transition-state theory on r2SCAN+rVV10 predicts that the reaction O-H* + Ru(EtCp)2 → O-Ru(EtCp)* + EtCpH (Ru(EtCp)2 = bis(ethylcyclopentadienyl)ruthenium) on aminated m-HfO2(001) with 3.8 bridging NH2/nm² and 3.8 bridging OH/nm² (A = 1.06 nm², P = 10 Pa) (remark: not checked against measurements; the slab has a lower form) has an E_a for desorption of the gaseous product (Arrhenius, 250 °C) of 0.84 eV, a log10 A (s⁻¹) for desorption of the gaseous product at 250 °C of 18.5 and a log10 of the desorption rate constant of the gaseous product in s⁻¹ at 250 °C of 10.4.